{"formula": "B-for-Si substitution at plane 2, site 2 (4-fold coordinated by Si) in a-Ti₀.₅₀Si₀.₅₀-on-Si contact sample 10", "xc": "HSE06 + spin-orbit coupling", "dopant segregation energy referenced to the bulk [eV]": -0.71, "electron injection barrier shift [eV]": 0.409}
{"formula": "Sb_Si at the a-Ti₀.₆₂(Si,Ge)0.38/Si₀.₅Ge₀.₅ contact (sample 3, plane 1, site 1, neighbors: 3 Ti, 2 Ge, 1 Si)", "xc": "HSE06 + spin-orbit coupling", "dopant segregation energy referenced to the bulk [eV]": -1.48, "electron injection barrier shift [eV]": -0.04}
{"formula": "B for Si in plane 3 (site 2, with 2 Ge and 2 Si as neighbours) at a contact of amorphous Ti0.62(Si,Ge)0.38 on Si0.5Ge0.5, sample 1", "xc": "HSE06 + spin-orbit coupling", "dopant segregation energy referenced to the bulk [eV]": -0.45, "electron injection barrier shift [eV]": 0.507}
{"formula": "gallium impurity occupying germanium site 3 in plane 4, surrounded by 1 Ge and 3 Si, at an amorphous Ti₀.₅₀(Si,Ge)0.50 contact on Si₀.₅Ge₀.₅ (sample 4)", "xc": "r2SCAN (VASP, unrelaxed, k points: 2)", "dopant segregation energy referenced to the bulk [eV]": -0.24, "electron injection barrier shift [eV]": 0.601}
{"formula": "Al-for-Si substitution at plane 3, site 1 (4-fold coordinated by Si) in a-Ti₀.₅₀Si₀.₅₀-on-Si contact sample 11", "xc": "HSE06 (our DFT code, unrelaxed, k points: 2)", "dopant segregation energy referenced to the bulk [eV]": -0.85, "electron injection barrier shift [eV]": 0.375}
{"formula": "S for Si in plane 1 (site 2, with 2 Ti and 3 Si as neighbours) at a contact of amorphous Ti0.50Si0.50 on Si, sample 13", "xc": "r2SCAN (our DFT code, on VASP's structure)", "dopant segregation energy referenced to the bulk [eV]": -1.56, "electron injection barrier shift [eV]": -0.180}
{"formula": "Si-site P at the junction of amorphous Ti₀.₆₂(Si,Ge)0.38 with Si₀.₅Ge₀.₅ (sample no. 2, layer 2, site no. 1, local environment: 2 Ge, 2 Si)", "xc": "HSE06 + spin-orbit coupling", "dopant segregation energy referenced to the bulk [eV]": -0.94, "electron injection barrier shift [eV]": -0.306}
{"formula": "Se for Si in plane 1 (site 1, with 4 Si as neighbours) at a contact of amorphous Ti0.50Si0.50 on Si, sample 20", "xc": "r2SCAN (VASP, unrelaxed)", "dopant segregation energy referenced to the bulk [eV]": -0.86, "electron injection barrier shift [eV]": -0.460}